SnMoO5 (space group P-1) was studied in G0W0 from r2SCAN, where its theoretical G₀W₀ gap equals 3.87 eV.